Computed values

BEEF-vdW predicts that YScSeS [Pm] has a near-Fermi-level density of states (DOS, window half-width ≈ 0.4 eV) of 0.474 states/eV per atom and an energy relative to the composition-weighted average of YScSe2 and YScS2 in their R3m forms of 7.065 meV per atom.